Compound	System	Functional	Remark	Infrared band strength per cell for out-of-plane polarisation [km/mol]
SiO2(101) (α-cristobalite, 4.9 single silanols/nm²)	band of the C-H stretch of CH bonded to two C and Ru (the lower in wavenumber of 2 such; 3 modes per cell) at the reacting site after the step Ru(chd)(CO)3 → Ru(chd)(CO)2* + CO (chd = 1,3-cyclohexadiene), cell area 1.6 nm²	r2SCAN+rVV10	not checked against measurements; the product may have lower forms	14
amorphous InGaZnO4 surface carrying 6.9 × 10¹⁴ OH/cm²	band of the bend of OH bonded to Ga and In (the higher in wavenumber of 2 such; one mode per cell) at the reacting site before the step O-SiH3* + H2O → O-SiH2(OH)* + H2 (earlier: SiH3(NiPr2) binds at O-H and loses NiPr2 as HNiPr2), cell area 1.2 nm²	rev-vdW-DF2	not checked against measurements; one small patch, and a learned potential made the glass	4.0
bare Ru(0001)	band of the antisymmetric deformation of CH3 bonded to three Ru (2 modes per cell) at the reacting site after the step AlMe2(OiPr) → AlMe(OiPr)* + Me*, 1.0 nm² cell	rev-vdW-DF2	not checked against measurements; the product may have lower forms	0.1
AlN(10-10), with one OH on each top Al and one H on each top N	band of the bend of NH bonded to three Al (mixed with the bend of OH bonded to Al and Mo; the 2nd highest in wavenumber of 3 such; 2 modes per cell) at the reacting site after the step O-H* + MoO2Cl2 → O-MoO2Cl* + HCl, 0.9 nm² cell	rev-vdW-DF2	not checked against measurements; the product may have lower forms	200
β-Si3N4(0001) functionalized with NH2 at 6.0/nm² and NH at 6.0/nm²	band of the twist of NH2 bonded to Hf and Si (mixed with the rock of NH2 bonded to Si; the higher in wavenumber of 2 such; one mode per cell) at the reacting site after the step N-H* + N-Hf(NH2)3* → (N)2Hf(NH2)2* + NH3 (earlier: HfCl4 binds at N-H and loses Cl as HCl, then NH3 replaces the grafted group's Cl with NH2, releasing HCl (three times)), cell area 1.5 nm²	GGA-PBEsol	not checked against measurements; the product may have lower forms	6.7
(2×1)-reconstructed Si(100) surface with each dimer capped by one OH and one H and all OH on the same side of the row	band of the Si-O stretch of OH bonded to Si (mixed with the motion of the slab's own bonds; 4 modes per cell), cell area 1.2 nm²	rev-vdW-DF2	not checked against measurements	220
adsorbate-free Mo(110)	band of the antisymmetric Mo-O stretch of O bonded to three Mo (the higher in wavenumber of 2 such; one mode per cell) at the reacting site after the step OMe* → O* + CH3* (earlier: OMe is adsorbed alone), cell area 1.1 nm²	rev-vdW-DF2	not checked against measurements; the product may have lower forms	0.0
(-111) facet of monoclinic HfO2 hydroxylated to 2.3 terminal and 2.3 bridging OH sites per nm²	band of the Hf-F stretch of F bonded to Hf and Mo (one mode per cell) at the reacting site after the step O-MoF5* + H2O → O-MoF4(OH)* + HF (earlier: MoF6 binds at O-H and loses F as HF), cell area 1.3 nm²	rev-vdW-DF2	not checked against measurements; other bonds also changed, which the equation doesn't show; the product may have lower forms; less sure, as it couples to atoms that were held	4.2